Computed values

atomic O adsorbed on fluorinated rutile TiO2(110), with 5.2 terminal F and 5.2 bridging F per nm², θ = 0.87 nm⁻² by r2SCAN+rVV10 (remark: not checked against measurements; depends on the slab's thickness; the surface is metastable, as it has a lower form) => electronic adsorption energy ΔE_ads, exothermic negative -1.35 eV, adsorption energy referenced to half a gas-phase O2 molecule 1.48 eV
atomic H adsorbed on α-cristobalite SiO2(101) with 4.9 Si-CH3 per nm², coverage 0.61 per nm² by ωB97M-V//r2SCAN+rVV10 (remark: not checked against measurements; at best metastable, as a reacted form is lower in r2SCAN+rVV10) => electronic adsorption energy ΔE_ads, exothermic negative 0.04 eV, adsorption energy referenced to half a gas-phase H2 molecule 2.40 eV
ZnEt2 adsorbed on bare cubic TaN(100), distorted, molecularly adsorbed at 0.65 per nm² by r2SCAN+rVV10 (remark: this method missed its lab check; the thin slab distorts; the surface is metastable, as it has a lower form) => electronic adsorption energy ΔE_ads, exothermic negative -1.51 eV
SOCl2 on unpassivated NiAl(110), molecularly adsorbed at 1.08 per nm² by r2SCAN+rVV10 (remark: this method missed its lab check; at best metastable, as a reacted form is lower in r2SCAN+rVV10) => electronic adsorption energy ΔE_ads, exothermic negative -0.38 eV
adsorbed CHCCHCCF2 on Al-terminated θ-CuAl2(001) by r2SCAN+rVV10//rev-vdW-DF2 (remark: the same calculation in rev-vdW-DF2 missed its lab check) => adsorbate binding energy (negative = attractive) -4.14 eV, formation energy taking CH4(g), HF(g) and H2(g) as reference states 8.16 eV
SiCl2 adsorbed on OH-terminated amorphous Al2O3 (7.2 OH nm⁻²), molecularly adsorbed at 0.90 per nm² by RPBE-D3//r2SCAN+rVV10 (remark: not checked against measurements; one small patch, and a learned potential made the glass; the surface is metastable, as it has a lower form; at best metastable, as a reacted form is lower in r2SCAN+rVV10; a bond of the surface opens) => electronic adsorption energy ΔE_ads, exothermic negative -1.54 eV
H2O adsorbed on Si(110), with one H on each top Si atom, coverage 0.80 per nm², intact by CCSD(T)-corrected RPA+rSE//r2SCAN+rVV10 (remark: not checked against measurements) => electronic adsorption energy ΔE_ads, exothermic negative -0.11 eV
Ni(CO)4 adsorbed on Ni/Si-terminated NiSi(111) precovered with 2.6 Si per nm², 1.16 nm² cell by r2SCAN+rVV10//rev-vdW-DF2 (remark: the same calculation in rev-vdW-DF2 missed its lab check on clean surfaces) => adsorbate binding energy (negative = attractive) -0.45 eV
SiH4 adsorbed on bare MgO(100), coverage 0.71 per nm², intact by r2SCAN+rVV10 (remark: not checked against measurements) => electronic adsorption energy ΔE_ads, exothermic negative -0.34 eV
BuSH adsorbed on bare monoclinic WO3(001), molecularly adsorbed at 0.92 per nm² by HSE06-D3//r2SCAN+rVV10 (remark: not checked against measurements) => electronic adsorption energy ΔE_ads, exothermic negative -1.31 eV
CpH adsorbed on Al-terminated γ-TiAl(110) by r2SCAN+rVV10//rev-vdW-DF2 (remark: the same calculation in rev-vdW-DF2 missed its lab check; the slab's lower magnetic state isn't used) => adsorbate binding energy (negative = attractive) -0.67 eV, formation energy relative to CH4(g) and H2(g) 6.09 eV
iPrOH adsorbed on bare Mo(110), molecularly adsorbed at 0.89 per nm² by vdW-DF2 (remark: the same calculation in r2SCAN+rVV10 missed its lab check) => electronic adsorption energy ΔE_ads, exothermic negative -0.75 eV
enol of pentane-2,4-dione adsorbed on the clean (110) face of GaAs, molecularly adsorbed at 0.74 per nm² by RPBE-D3//r2SCAN+rVV10 (remark: the same calculation in r2SCAN+rVV10 missed its lab check) => electronic adsorption energy ΔE_ads, exothermic negative -0.73 eV
CF3COOH(ads) on TiN(111) with oxygen termination (1 ML, next nitrogen sites) and an H:O ratio of 1:3 in the terminating layer, H being bound to O, molecularly adsorbed at 1.08 per nm² by vdW-DF2 (remark: not checked against measurements; an idealized termination) => electronic adsorption energy ΔE_ads, exothermic negative -0.87 eV
Hf(NEtMe)4 adsorbed on amorphous HfO2 with 6.7 OH per nm², coverage 0.42 per nm², intact by rev-vdW-DF2//r2SCAN+rVV10 (remark: not checked against measurements; partly dissociated, with a bond stretched by over 18%; one small patch, and a learned potential made the glass; at best metastable, as a reacted form is lower in r2SCAN+rVV10) => electronic adsorption energy ΔE_ads, exothermic negative -1.38 eV
Zn(C2H5)2 on bare Cu(111), molecularly adsorbed at 0.67 per nm² by RPA@PBEsol//r2SCAN+rVV10 (remark: not checked against measurements; at best metastable, as a reacted form is lower in r2SCAN+rVV10) => electronic adsorption energy ΔE_ads, exothermic negative -0.48 eV
MeOH adsorbed on bare β-Mo2N(001), molecularly adsorbed at 0.69 per nm² by rev-vdW-DF2 (remark: the same calculation in r2SCAN+rVV10 missed its lab check; the surface is metastable, as it has a lower form) => electronic adsorption energy ΔE_ads, exothermic negative -0.95 eV
MoO2Cl2/C54-TiSi2(001), clean surface, molecularly adsorbed at 0.64 per nm² by r2SCAN+rVV10 (remark: not checked against measurements; partly dissociated, with a bond stretched by over 18%; the thin slab distorts; the surface is metastable, as it has a lower form; at best metastable, as a reacted form is lower in r2SCAN+rVV10) => electronic adsorption energy ΔE_ads, exothermic negative -5.53 eV
ZrCl4 adsorption on isolated single-layer h-BN without a substrate, molecularly adsorbed at 0.74 per nm² by HSE06-D3//r2SCAN+rVV10 (remark: not checked against measurements) => electronic adsorption energy ΔE_ads, exothermic negative -0.53 eV
HfCl4 adsorbed on bare α-MoO3(010), coverage 0.77 per nm², intact by r2SCAN+rVV10 (remark: not checked against measurements) => electronic adsorption energy ΔE_ads, exothermic negative -0.62 eV
NEt3 adsorbed on Si0.5Ge0.5(100)-(2×1), with one H on each dimer atom, molecularly adsorbed at 0.82 per nm² by rev-vdW-DF2//r2SCAN+rVV10 (remark: not checked against measurements; one random arrangement of the alloy) => electronic adsorption energy ΔE_ads, exothermic negative -0.41 eV
AlMe3 adsorbed on AlN(0001), with NH2 on three in four of the top Al atoms and NH3 on the rest, molecularly adsorbed at 1.00 per nm² by rev-vdW-DF2//r2SCAN+rVV10 (remark: not checked against measurements; the slab has an unscreened polarization field; counts from the monomer, though the vapour can be largely dimers) => electronic adsorption energy ΔE_ads, exothermic negative -0.94 eV
SiF3N(CH3)2 adsorbed on Si-terminated NbSi2(10-12) by r2SCAN+rVV10//rev-vdW-DF2 (remark: the same calculation in rev-vdW-DF2 missed its lab check) => adsorbate binding energy (negative = attractive) -0.62 eV, formation energy, gas references CH4, NH3, SiH4, HF and H2 -3.27 eV
CH3 adsorbed on Al-terminated Al3Ta(110) by RPBE//rev-vdW-DF2 (remark: the same calculation in rev-vdW-DF2 missed its lab check) => adsorbate binding energy (negative = attractive) -1.80 eV, formation energy relative to CH4(g) and H2(g) 0.58 eV
EtSH adsorbed on β-Si3N4(0001) with 6.0 OH and 6.0 NH per nm², molecularly adsorbed at 0.67 per nm² by r2SCAN+rVV10 (remark: not checked against measurements; the surface is metastable, as it has a lower form) => electronic adsorption energy ΔE_ads, exothermic negative -0.54 eV
SiHCl3/Mo5Si3(110) (Si-terminated) by RPBE//rev-vdW-DF2 (remark: the same calculation in rev-vdW-DF2 missed its lab check) => adsorbate binding energy (negative = attractive) 0.36 eV, formation energy taking HCl(g), SiH4(g) and H2(g) as reference states -1.78 eV
cyclo[CH2CH2CH2CHCH] in the adsorbed state on the (210) facet of HfSi terminated by silicon (Miller indices for b < c < a) by RPBE//rev-vdW-DF2 (remark: the same calculation in rev-vdW-DF2 missed its lab check) => adsorbate binding energy (negative = attractive) -0.04 eV, formation energy relative to CH4(g) and H2(g) 5.33 eV
CH3I adsorbed on the Al/Rh-terminated RhAl(110) surface by rev-vdW-DF2 (remark: this method missed its lab check) => adsorbate binding energy (negative = attractive) -0.92 eV, formation energy taking CH4(g), HI(g) and H2(g) as reference states -0.26 eV
TDMAH adsorbed on clean Pt(111), molecularly adsorbed at 0.94 per nm² by r2SCAN+rVV10 (remark: this method missed its lab check) => electronic adsorption energy ΔE_ads, exothermic negative -4.27 eV
RuCp2 adsorbed on Ru(0001) by rev-vdW-DF2 (remark: this method missed its lab check) => adsorbate binding energy (negative = attractive) -1.14 eV, E_form (ref. Ru(s), CH4(g), H2(g)) 10.83 eV
Sc(Me-amd)Cp2 adsorbed on Al/Sc-terminated Al3Sc(111), Me-amd: N,N'-dimethylacetamidinate by optB88-vdW//rev-vdW-DF2 (remark: the same calculation in rev-vdW-DF2 missed its lab check) => adsorbate binding energy (negative = attractive) -1.32 eV, reaction energy to form it from solid scandium and gaseous CH4, NH3 and H2 10.84 eV
AlCl3 adsorbed on fluorinated hexagonal La2O3(0001), with 15.0 F per nm², molecularly adsorbed at 0.83 per nm² by rev-vdW-DF2//r2SCAN+rVV10 (remark: not checked against measurements; one of several forms of this termination; counts from the monomer, though the vapour can be largely dimers; the surface is metastable, as it has a lower form; a bond of the surface opens) => electronic adsorption energy ΔE_ads, exothermic negative -2.10 eV